When MgBeO₂ [P3m1, No. 156] is calculated with DFT-PBE, the volume per atom is 9.6 Å³/atom.